Computed values

With ωB97X-D3(BJ), we obtain for the gas-phase protolysis MoH(NH2)Cp2 + NH3 → Mo(NH2)2Cp2 + H2 a Mo-N bond length in the first product (bond formed by the reaction) of 2.07 angstrom, a Mayer bond order between the newly bonded Mo and N atoms in the first product of 1.00, a Hirshfeld charge q(Mo) in the first product of 0.58 e, a length of the new H-H bond in the second product of 0.76 angstrom and a H–H Mayer bond order (newly formed bond, second product) of 1.00.
Calculations on the product complex (PC) of the gas-phase protolysis reaction Mo(N(CH3)2)4 + HCOOH → Mo(N(CH3)2)3(HCOO) + HN(CH3)2 (total electron spin 0) with ωB97X-D3(BJ) yield a Mo-N bond length (bond that breaks during the reaction) of 2.45 angstrom, a Mayer bond order for the molybdenum–nitrogen bond that undergoes cleavage in the reaction of 0.25, a H-O bond length (bond that breaks during the reaction) of 2.66 angstrom, a Mayer bond order for the hydrogen–oxygen bond that undergoes cleavage in the reaction of 0.00, a d(Mo–O) for the bond formed by the reaction of 2.26 angstrom and a Mayer bond order (MBO) of the Mo–O bond created during the reaction of 0.84.